First-principles data

| compound | symmetry | method | remark | formation energy from the elements [eV/atom] |
|---|---|---|---|---|
| eta-Hf3N2 | - | PET-MAD-S 1.6 (machine-learned potential) | - | -1.58 |
| NbGaBi | #9 | WC | doubtful: it includes the strain energy of another functional's geometry | -0.02 |
| W3ZrSe8 | #187 | PBE+D3(BJ) | - | -0.66 |
| CaPbHf2O6 | #38 | SevenNet-0 (machine-learned potential) | - | -2.99 |
| ordered Cs0.5Rb0.5SnCl3 | #123 | PBE | doubtful: it includes the strain energy of another functional's geometry | -1.47 |
| Hf2Ti5N7 | #71 | PBE | doubtful: it includes the strain energy of another functional's geometry | -1.81 |
| BiTaTe4 | #166 | PBE | - | -0.10 |
| GeSi5 | P3m1 | PET-OMat-S (machine-learned potential) | - | 0.01 |
| SrSc2ZrO6 | #14 | PBEsol | - | -3.29 |
| HfZr2NbSi4 | #47 | PET-MAD-S 1.6 (machine-learned potential) | - | -0.46 |
| AuBiTe2 | #156 | PBE | - | -0.01 |
| SnC11 | #187 | rev-vdW-DF2 | - | 1.87 |
| ordered GaP0.25As0.75 | #7 | MACE-MPA-0 (machine-learned potential) | - | -0.37 |
| SrPbRu2O6 | #121 | PBE | - | -1.36 |
| Ru2P3 | #194 | LAK | doubtful: it includes the strain energy of another functional's geometry | -0.04 |
| cubic Na3SbS4 | - | revTPSS | - | -0.84 |
| Al2PBi | R-3m | PBEsol | - | -0.10 |
| WNb3S7Se | #156 | PBE+D3(BJ) | - | -1.05 |
| IrNiSi2 | #31 | LDA | - | -0.70 |
| LaTiAl2O6 | #121 | LDA | doubtful: it includes the strain energy of another functional's geometry | -3.27 |
| CuHfTiSb3 | #25 | LDA | - | -0.34 |
| ordered Ta0.5Nb0.5Co3 | #187 | PET-OMat-S (machine-learned potential) | - | -0.21 |
| CrSb2 | Fdd2 | MACE-MPA-0 (machine-learned potential) | - | 0.08 |
| ordered InSe0.5S0.5 | #62 | r²SCAN+D3(BJ) | - | -0.70 |
| HfWO4 | I-4m2 | PBE | - | -2.57 |
| ordered CdS0.5Se0.5 | #5 | PET-OMAD-S (machine-learned potential) | - | -0.60 |
| NaInFe4O8 | #216 | rSCAN | not the ground state; doubtful: it includes the strain energy of another functional's geometry | -1.65 |
| Li6MgO4 | P63mc | PBE | - | -1.86 |
| Zn8S5Se3 | P3m1 | r2SCAN | - | -0.92 |
| NbTiSi4 | C2/m | LDA | - | -0.57 |
| Zr2AlC MAX phase | #194 | PET-OMAD-S (machine-learned potential) | - | -0.72 |
| CaAl2TiO6 | #155 | PBE | - | -2.87 |